Simulation summary

The (110) face of rock-salt lanthanum monotelluride (space group Fm-3m) (11.3 Å film) was studied in PBEsol (remark: doubtful), where its electronic DOS in a window of about ±0.2 eV centered on the Fermi energy equals 0.871 states/eV per atom.

The (110) face of cubic zinc telluride (8.6 Å film) was studied in PBE, where its conduction band minimum below the vacuum level equals 3.17 eV. Measurements on ZnTe (F-43m) find an electron affinity of 3.5 eV (approximate value).

Within PBEsol, the (010) face of monoclinic GaAlN2 (space group Cm) (4.7 Å film) is found to have a mean nearest-neighbour distance of 1.842 Å, a slab thickness d between the centres of the outermost atoms of 3.231 Å and a shortest nearest-neighbor distance of 1.792 Å.

Within PBE, the (010) face of orthorhombic VW2Ge2Si4 (space group Fmmm) (12.0 Å film) is found to have a work function Φ of 4.34 eV.

Within PBE, the (10-10) face of hexagonal tungsten mononitride (WN) (space group P6_3mc) (7.5 Å film) is found to have an electronic DOS in a window of about ±0.4 eV centered on the Fermi energy of 0.585 states/eV per atom.

Within PBEsol, the (110) face of Heusler MnRh2Sn (space group Fm-3m) (8.8 Å film) is found to have a specific surface energy of 1.62 J/m2.

Within PBE, the (100) face of orthorhombic TiNbSi2 (space group Immm) (3.6 Å film) is found to have a mean nearest-neighbour distance of 2.545 Å, a slab thickness d between the centres of the outermost atoms of 1.927 Å and a shortest nearest-neighbor distance of 2.536 Å.

Within RPBE, Na2LaLuO4 (space group I-4m2) is found to have a bulk modulus B_0 of 87 GPa.

Within PBEsol, monoclinic Zn3Si2GeN6 (space group C2/m) is found to have a harmonic mean of the directional hole effective masses of 0.735 mₑ, a polycrystalline shear modulus in the Voigt-Reuss-Hill approximation of 116.2 GPa, an E_VRH of 299.8 GPa, a maximum zone-centre vibrational frequency of the computational cell of 691.5 cm⁻¹, an energy of mixing ΔE_mix (reference states: ZnSiN2 and ZnGeN2, both in space group R-3m) of 10.84 meV atom⁻¹ and a ν_H of 0.289.

Within PBE, a neutral Va_C center (next to 3 Hf and 3 W) in rhombohedral Hf2W2C3 (space group R-3m) (28-atom cell) is found to have a mean radial displacement of the defect's first coordination shell (positive outward) of 0.035 Å and a displacement d_max of the most displaced host atom of 0.105 Å.

orthorhombic TiGeO4 (space group Cmmm) was studied in r²SCAN, where its a-axis length equals 6.384 Å, its unit-cell edge length b equals 6.420 Å, its c lattice constant equals 2.894 Å, its ρ_calc equals 5.166 g/cm³, its mean nearest-neighbour distance equals 1.906 Å and its mean bond length at the Ge site for 6-fold coordination equals 1.900 Å.

Within r²SCAN, a neutral P interstitial in AlIn3P4 (space group P-43m) (32-atom cell) is found to have a total magnetic moment per cell of 1 Bohr magnetons and a largest atomic spin magnetic moment of 0.248 Bohr magnetons.

Within LDA, the (001) face of cubic cesium iodide (CsI) (space group Fm-3m) (7.8 Å film) is found to have a conduction band minimum below the vacuum level of 1.68 eV. Measurements on CsI (Pm-3m) find an electron affinity of 0.1 eV.

Within PBEsol, a (111)-cut slab of titanium dihydride (TiH2) (about 10 Å thick, with Cl for the outermost H) is found to have an electronic DOS in a window of about ±0.2 eV centered on the Fermi energy of 0.504 states/eV per atom.

monoclinic ZrTa5C6 (space group C2/m) was studied in PBE, where its a-axis length equals 10.08 Å, its unit-cell edge length b equals 4.513 Å, its c lattice constant equals 6.380 Å, its ρ_calc equals 12.88 g/cm³, its mean nearest-neighbour distance equals 2.238 Å and its lattice angle β of the conventional cell equals 108.4 deg.

Within PBEsol, CaMg2 (space group P63/mmc) is found to have an E_f of -0.12 eV atom⁻¹. In experiments on it, the formation enthalpy is -40.2 kJ/mol (Laves phase, 298 K, Sn solution calorimetry).